Computed values

## Si(CH3)3 adsorbed on Mo(110)
rev-vdW-DF2 results
shortest bond from adsorbate C to surface Mo: 2.63 Å
shortest bond from adsorbate H to surface Mo: 2.12 Å
shortest bond from adsorbate Si to surface Mo: 2.63 Å
longest C-Si bond length within the adsorbate: 1.93 Å